Relaxed structures from a DFT study of interstitial H next to interstitial O in SiGe (F-43m)

They can include metastable forms and reference structures, such as a clean host or a free molecule. Learned potentials proposed many of the starting structures, and made any amorphous part.

A periodic cell (Ge108HOSi108, net moment 1 μB), relaxed in HSE06:
218
Lattice="-0.0001 0 -16.6403 16.6402 0 0.0001 0 -16.6402 0" pbc="T T T"
Ge 8.34 -13.881 -16.632
Ge 0.007 -11.084 -16.636
Ge 11.097 -11.084 -16.636
Ge 13.868 -8.318 -16.639
Ge 13.879 -2.783 -16.623
Ge 0.01 0.001 -16.638
O 11.395 -15.872 -15.617
Si 6.931 -15.259 -15.262
Si 4.163 -12.482 -15.253
Si 6.934 -9.707 -15.251
Si 9.703 -6.937 -15.252
Si 15.256 -6.932 -15.252
Si 1.388 -4.16 -15.251
Si 12.477 -4.171 -15.257
Si 9.558 -1.56 -15.281
Si 4.157 -1.389 -15.253
Si 1.392 -15.25 -15.249
Si 9.734 -12.476 -15.238
Si 15.271 -12.461 -15.238
Si 1.387 -9.708 -15.247
Si 12.484 -9.699 -15.246
Si 4.137 -6.957 -15.25
Si 6.863 -4.228 -15.243
Si 15.263 -1.375 -15.248
H 10.669 -15.879 -14.967
Si 12.711 -14.973 -14.956
Ge 0.013 -13.859 -13.857
Ge 5.551 -13.87 -13.869
Ge 2.781 -11.092 -13.865
Ge 8.324 -11.094 -13.867
Ge 13.885 -11.066 -13.852
Ge 0.011 -8.308 -13.863
Ge 5.547 -8.322 -13.866
Ge 11.093 -8.315 -13.862
Ge 8.315 -5.554 -13.867
Ge 2.777 -5.543 -13.866
Ge 13.868 -5.548 -13.866
Ge 0.002 -2.771 -13.864
Ge 5.544 -2.772 -13.867
Ge 11.088 -2.778 -13.886
Ge 2.776 -0.001 -13.865
Ge 8.33 -0.006 -13.889
Ge 13.954 -16.629 -13.792
Ge 11.145 -13.68 -13.7
Si 4.164 -15.254 -12.481
Si 9.738 -15.234 -12.484
Si 1.397 -12.472 -12.473
Si 6.935 -12.48 -12.484
Si 4.163 -9.705 -12.477
Si 9.707 -9.699 -12.474
Si 15.271 -9.686 -12.468
Si 1.392 -6.923 -12.475
Si 6.931 -6.935 -12.477
Si 12.481 -6.93 -12.477
Si 4.161 -4.155 -12.476
Si 9.708 -4.16 -12.487
Si 15.251 -4.156 -12.482
Si 1.39 -1.384 -12.475
Si 6.945 -1.385 -12.483
Si 12.477 -1.371 -12.495
Si 15.309 -15.233 -12.42
Si 12.533 -12.354 -12.347
Ge 11.102 -16.634 -11.09
Ge 2.78 -13.866 -11.091
Ge 8.321 -13.866 -11.1
Ge 13.892 -13.851 -11.056
Ge 0.008 -11.087 -11.086
Ge 5.549 -11.094 -11.093
Ge 2.776 -8.317 -11.092
Ge 8.316 -8.318 -11.091
Ge 13.87 -8.308 -11.085
Ge 0 -5.54 -11.091
Ge 5.547 -5.545 -11.094
Ge 11.09 -5.546 -11.094
Ge 2.774 -2.773 -11.091
Ge 8.326 -2.773 -11.097
Ge 13.857 -2.769 -11.104
Ge 0.031 -0.001 -11.058
Ge 5.55 -0.001 -11.096
Ge 11.086 -11.022 -11.02
Si 6.935 -15.254 -9.708
Si 1.404 -15.247 -9.689
Si 12.486 -15.247 -9.698
Si 4.163 -12.478 -9.706
Si 9.707 -12.478 -9.701
Si 15.274 -12.466 -9.678
Si 1.392 -9.701 -9.7
Si 6.933 -9.707 -9.706
Si 12.489 -9.663 -9.661
Si 4.161 -6.931 -9.705
Si 9.706 -6.932 -9.706
Si 15.257 -6.925 -9.701
Si 1.386 -4.156 -9.705
Si 6.934 -4.159 -9.71
Si 12.478 -4.158 -9.71
Si 4.163 -1.386 -9.708
Si 9.709 -1.384 -9.71
Si 15.249 -1.386 -9.709
Ge 0.014 -13.863 -8.303
Ge 5.547 -13.868 -8.322
Ge 11.093 -13.864 -8.315
Ge 2.777 -11.093 -8.316
Ge 8.315 -11.095 -8.319
Ge 13.871 -11.083 -8.304
Ge 0 -8.317 -8.316
Ge 5.546 -8.321 -8.32
Ge 11.089 -8.297 -8.297
Ge 2.771 -5.547 -8.32
Ge 8.317 -5.548 -8.324
Ge 13.864 -5.541 -8.319
Ge 5.546 -2.776 -8.325
Ge 11.093 -2.772 -8.323
Ge 16.634 -2.774 -8.322
Ge 2.777 -0.003 -8.32
Ge 8.32 -0.001 -8.323
Ge 13.869 0 -8.317
Si 4.149 -15.251 -6.945
Si 9.704 -15.253 -6.936
Si 15.257 -15.253 -6.931
Si 1.395 -12.475 -6.919
Si 6.93 -12.479 -6.934
Si 12.481 -12.477 -6.93
Si 4.161 -9.707 -6.93
Si 9.705 -9.708 -6.935
Si 15.258 -9.7 -6.921
Si 1.386 -6.932 -6.93
Si 6.932 -6.936 -6.935
Si 12.481 -6.924 -6.925
Si 4.158 -4.161 -6.936
Si 9.705 -4.163 -6.941
Si 15.252 -4.159 -6.933
Si 1.384 -1.387 -6.941
Si 6.93 -1.388 -6.941
Si 12.48 -1.388 -6.935
Ge 8.313 -13.868 -5.553
Ge 5.542 -5.551 -5.55
Ge 11.087 -5.553 -5.553
Ge 2.762 -2.78 -5.555
Ge 8.314 -2.782 -5.557
Ge 5.518 -0.007 -5.575
Ge 11.088 -0.005 -5.553
Ge 2.779 -13.868 -5.539
Ge 13.869 -13.867 -5.548
Ge 0.002 -11.091 -5.538
Ge 5.545 -11.097 -5.544
Ge 11.089 -11.093 -5.548
Ge 2.771 -8.322 -5.545
Ge 8.315 -8.328 -5.549
Ge 13.864 -8.316 -5.54
Ge 16.634 -5.549 -5.546
Ge 13.865 -2.775 -5.549
Ge 0.005 -0.002 -5.55
Si 1.386 -15.254 -4.16
Si 12.478 -15.257 -4.172
Si 6.881 -15.247 -4.208
Si 4.161 -12.479 -4.151
Si 9.704 -12.484 -4.164
Si 15.251 -12.482 -4.156
Si 1.387 -9.706 -4.153
Si 6.932 -9.713 -4.158
Si 12.477 -9.708 -4.16
Si 4.158 -6.937 -4.16
Si 9.703 -6.944 -4.167
Si 15.252 -6.933 -4.154
Si 1.38 -4.164 -4.162
Si 6.928 -4.165 -4.166
Si 12.485 -4.183 -4.181
Si 4.144 -1.391 -4.172
Si 9.697 -1.395 -4.172
Si 15.258 -1.388 -4.166
Ge 8.236 -0.02 -2.855
Ge 13.877 -16.632 -2.79
Ge -0.001 -13.868 -2.771
Ge 5.548 -13.867 -2.768
Ge 11.09 -13.877 -2.786
Ge 2.771 -11.095 -2.769
Ge 8.323 -11.099 -2.771
Ge 13.859 -11.099 -2.772
Ge 5.543 -8.328 -2.776
Ge 11.092 -8.321 -2.774
Ge 16.634 -8.324 -2.77
Ge 2.762 -5.555 -2.778
Ge 8.311 -5.563 -2.786
Ge 13.866 -5.547 -2.77
Ge -0.002 -2.773 -2.772
Ge 5.521 -2.788 -2.79
Ge 11.085 -2.808 -2.807
Ge 2.772 -0.001 -2.776
Si 9.602 -15.255 -1.51
Si 12.538 -1.455 -1.453
Si 4.157 -15.254 -1.388
Si 15.259 -15.259 -1.383
Si 1.385 -12.481 -1.382
Si 6.948 -12.488 -1.376
Si 12.464 -12.481 -1.386
Si 4.16 -9.713 -1.383
Si 9.706 -9.706 -1.387
Si 15.248 -9.711 -1.383
Si 1.383 -6.942 -1.384
Si 6.927 -6.944 -1.389
Si 12.479 -6.936 -1.387
Si 4.144 -4.171 -1.391
Si 9.695 -4.179 -1.401
Si 15.258 -4.162 -1.382
Si 1.389 -1.388 -1.388
Si 6.903 -1.403 -1.409
Ge 10.708 -0.404 -0.399
Ge 2.775 -13.867 0.001
Ge 13.9 -13.829 -0.019
Ge 5.551 -11.098 0.001
Ge 2.764 -8.335 -0.001
Ge 8.317 -8.323 0
Ge 5.503 -5.589 -0.008
Ge 11.086 -5.553 -0.004
Ge 0.004 -5.549 0.001
Ge 8.198 -2.889 -0.04
Ge 2.771 -2.776 0
Ge 5.541 -0.007 -0.006

A periodic cell (Ge108HOSi108, charge -1), relaxed in HSE06:
218
Lattice="-0.0001 0 -16.6403 16.6402 0 0.0001 0 -16.6402 0" pbc="T T T"
Ge 0.015 -16.638 -16.629
Ge 2.775 -13.867 -16.634
Ge 13.866 -13.865 -16.637
Ge 0.002 -11.09 -16.634
Ge 5.549 -11.096 -16.635
Ge 11.086 -11.096 -16.637
Ge 2.774 -8.316 -16.632
Ge 0.004 -5.544 -16.638
Ge 2.778 -2.768 -16.635
Si 6.941 -15.261 -15.251
Si 12.496 -15.26 -15.265
Si 15.259 -12.483 -15.251
Si 6.936 -9.707 -15.251
Si 12.481 -9.712 -15.255
Si 9.713 -6.945 -15.263
Si 15.259 -6.935 -15.254
Si 1.392 -4.157 -15.251
Si 6.94 -4.193 -15.287
Si 12.49 -4.165 -15.259
Si 9.722 -1.402 -15.279
Si 15.266 -1.389 -15.252
Si 1.406 -15.259 -15.236
Si 4.169 -12.488 -15.246
Si 9.703 -12.484 -15.247
Si 1.392 -9.709 -15.246
Si 4.162 -6.931 -15.249
Si 4.165 -1.386 -15.245
Ge 0.008 -13.868 -13.864
Ge 5.545 -13.885 -13.857
Ge 11.118 -13.876 -13.892
Ge 2.778 -11.101 -13.861
Ge 8.312 -11.094 -13.856
Ge 13.87 -11.097 -13.869
Ge 0.004 -8.321 -13.864
Ge 5.545 -8.323 -13.863
Ge 11.097 -8.326 -13.869
Ge 8.326 -5.562 -13.881
Ge 2.778 -5.541 -13.861
Ge 13.876 -5.548 -13.867
Ge 0.015 -2.767 -13.86
Ge 5.557 -2.82 -13.914
Ge 11.102 -2.782 -13.876
Ge 8.33 -0.039 -13.896
Ge 13.878 -0.003 -13.869
Ge 2.809 -16.621 -13.834
Si 9.744 -15.286 -12.546
Si 15.262 -15.255 -12.477
Si 1.406 -12.499 -12.47
Si 6.933 -12.496 -12.477
Si 12.484 -12.483 -12.484
Si 4.165 -9.716 -12.471
Si 9.713 -9.71 -12.477
Si 15.259 -9.714 -12.482
Si 1.391 -6.93 -12.481
Si 6.936 -6.935 -12.483
Si 12.491 -6.942 -12.485
Si 4.165 -4.152 -12.48
Si 9.722 -4.185 -12.496
Si 15.266 -4.158 -12.483
Si 6.938 -1.454 -12.547
Si 1.408 -1.38 -12.474
Si 12.491 -1.394 -12.488
Si 4.248 -15.305 -12.42
Ge 8.412 -13.871 -11.192
Ge 0.015 -16.636 -11.089
Ge 2.809 -13.88 -11.085
Ge 13.868 -13.87 -11.094
Ge 0.005 -11.1 -11.095
Ge 5.546 -11.101 -11.07
Ge 11.116 -11.082 -11.09
Ge 2.772 -8.317 -11.091
Ge 8.323 -8.321 -11.095
Ge 13.884 -8.316 -11.095
Ge 11.107 -5.559 -11.099
Ge 0.015 -5.535 -11.091
Ge 5.55 -5.545 -11.096
Ge 8.33 -2.803 -11.132
Ge 13.878 -2.775 -11.096
Ge 2.809 -2.74 -11.075
Ge 5.77 0.001 -11.092
Ge 11.101 -0.013 -11.107
Si 4.248 -1.326 -9.758
Si 12.476 -15.258 -9.711
Si 1.401 -15.245 -9.699
Si 9.721 -12.48 -9.744
Si 15.253 -12.48 -9.706
Si 4.006 -12.333 -9.683
Si 6.933 -9.7 -9.703
Si 12.495 -9.695 -9.71
Si 1.321 -9.644 -9.708
Si 4.16 -6.929 -9.707
Si 9.711 -6.935 -9.709
Si 15.246 -6.906 -9.712
Si 6.941 -4.157 -9.714
Si 12.496 -4.172 -9.713
Si 1.406 -4.142 -9.713
Si 9.744 -1.452 -9.739
Si 15.262 -1.384 -9.709
Si 7.227 -15.135 -9.589
O 5.653 -14.818 -9.274
H 7.741 -14.064 -8.518
Ge 2.809 -16.632 -8.334
Ge 0 -13.864 -8.317
Ge 11.078 -13.876 -8.329
Ge 8.322 -11.107 -8.345
Ge 13.864 -11.094 -8.319
Ge 2.665 -10.982 -8.287
Ge 5.541 -8.317 -8.316
Ge 11.093 -8.324 -8.322
Ge 16.601 -8.279 -8.31
Ge 2.775 -5.54 -8.32
Ge 8.321 -5.546 -8.325
Ge 13.866 -5.543 -8.318
Ge 0.008 -2.77 -8.321
Ge 5.545 -2.764 -8.338
Ge 11.118 -2.798 -8.329
Ge 8.411 -0.098 -8.325
Ge 13.868 -0.001 -8.324
Ge 5.151 -13.596 -8.049
Si 6.947 -12.499 -6.952
Si 1.406 -1.377 -6.952
Si 9.721 -15.29 -6.934
Si 15.253 -15.253 -6.933
Si 1.351 -12.458 -6.912
Si 12.471 -12.489 -6.943
Si 4.156 -9.693 -6.914
Si 9.698 -9.718 -6.945
Si 15.237 -9.695 -6.928
Si 1.386 -6.924 -6.932
Si 6.934 -6.932 -6.935
Si 12.473 -6.929 -6.936
Si 4.169 -4.152 -6.942
Si 9.703 -4.154 -6.937
Si 15.259 -4.157 -6.936
Si 6.933 -1.383 -6.95
Si 12.484 -1.391 -6.936
Si 4.007 -15.23 -6.787
Ge 5.546 -16.616 -5.554
Ge 8.322 -13.892 -5.561
Ge 11.087 -11.1 -5.553
Ge 8.317 -8.328 -5.552
Ge 2.778 -2.768 -5.554
Ge 13.87 -2.775 -5.55
Ge 0.005 -0.001 -5.554
Ge 11.116 -16.637 -5.536
Ge 13.864 -13.865 -5.547
Ge 5.566 -11.093 -5.546
Ge 16.615 -11.075 -5.528
Ge 2.771 -8.305 -5.536
Ge 13.853 -8.313 -5.542
Ge 0.002 -5.54 -5.544
Ge 5.549 -5.541 -5.549
Ge 11.086 -5.543 -5.55
Ge 8.313 -2.763 -5.547
Ge 2.665 -13.834 -5.436
Si 6.933 -15.249 -4.153
Si 9.698 -12.492 -4.171
Si 1.385 -9.699 -4.153
Si 6.924 -9.7 -4.153
Si 12.469 -9.709 -4.162
Si 4.162 -6.922 -4.154
Si 9.703 -6.939 -4.168
Si 15.253 -6.931 -4.16
Si 1.392 -4.153 -4.162
Si 6.936 -4.158 -4.16
Si 12.481 -4.162 -4.165
Si 4.165 -1.378 -4.169
Si 9.713 -1.384 -4.164
Si 15.259 -1.388 -4.167
Si 1.321 -15.255 -4.098
Si 12.495 -15.256 -4.149
Si 4.156 -12.461 -4.146
Si 15.237 -12.475 -4.148
Ge 2.772 -16.638 -2.771
Ge 5.541 -13.863 -2.771
Ge 11.093 -13.868 -2.778
Ge 2.771 -11.082 -2.759
Ge 8.317 -11.098 -2.781
Ge 13.853 -11.088 -2.766
Ge 5.544 -8.318 -2.771
Ge 11.088 -8.321 -2.775
Ge 16.638 -8.315 -2.768
Ge 8.32 -5.553 -2.78
Ge 2.774 -5.538 -2.769
Ge 13.867 -5.545 -2.774
Ge 0.004 -2.77 -2.775
Ge 5.546 -2.77 -2.776
Ge 11.097 -2.776 -2.779
Ge 8.323 -0.001 -2.774
Ge 13.884 -0.001 -2.769
Ge 16.601 -13.857 -2.733
Si 4.16 -15.254 -1.382
Si 9.711 -15.255 -1.388
Si 15.247 -15.258 -1.359
Si 1.386 -12.478 -1.377
Si 6.934 -12.481 -1.385
Si 12.473 -12.482 -1.382
Si 4.162 -9.701 -1.375
Si 9.704 -9.714 -1.392
Si 15.253 -9.707 -1.384
Si 1.389 -6.93 -1.383
Si 6.936 -6.942 -1.396
Si 12.482 -6.937 -1.391
Si 4.162 -4.155 -1.384
Si 9.713 -4.169 -1.398
Si 15.259 -4.16 -1.389
Si 1.391 -1.388 -1.384
Si 6.936 -1.389 -1.388
Si 12.491 -1.392 -1.396
Ge 8.321 -13.871 0
Ge 8.32 -8.327 -0.006
Ge 13.867 -8.321 0.001
Ge 5.548 -5.565 -0.018
Ge 11.098 -5.551 -0.004
Ge 8.326 -2.788 -0.015
Ge 13.876 -2.773 -0.001
Ge 5.55 -0.003 0.002
Ge 11.107 -0.005 -0.013
